{"formula": "Nb2ZrPdSi4", "sg": "Pm", "xc": "rev-vdW-DF2", "cell volume per atom [Å³/atom]": 16}
{"formula": "Pb2Cd2Se2TeS", "sg": "P4/mmm", "xc": "PBE", "cell volume per atom [Å³/atom]": 28}
{"formula": "SrCaTiO4", "sg": "I4mm", "xc": "PBE", "cell volume per atom [Å³/atom]": 13}
{"formula": "zinc-blende SiGe", "sg": "F-43m", "xc": "r2SCAN", "cell volume per atom [Å³/atom]": 21}